Computed values

Calculations on I-42d AgGaS2(110) on I-42d ZnSiAs2(110), fit 2 with r2SCAN+rVV10 (remark: this method missed its lab check) yield a valence offset (film less substrate) of -0.65 eV and a conduction offset (film less substrate) of -0.40 eV.
Calculations on the I4/mmm Sr<sub>2</sub>TiO<sub>4</sub>(001)/P-3m1 ZrSe<sub>2</sub>(0001) heterojunction with r2SCAN+rVV10 with HSE06 band edges yield a valence offset (film less substrate) of -0.04 eV and a conduction offset (film less substrate) of 2.65 eV.
With DFT-HSE06, we obtain for the F-43m BeTe(110)/I-42d CdSiAs<sub>2</sub>(110) heterojunction (remark: not checked against measurements) a valence offset (film less substrate) of -0.04 eV and a conduction offset (film less substrate) of 0.88 eV.
Calculations on the Pnma BiF<sub>3</sub>(100)/R-3m KPrO<sub>2</sub>(0001) heterojunction with r2SCAN+rVV10 with HSE06 band edges (remark: 4f levels left out) yield a valence offset (film less substrate) of -2.75 eV.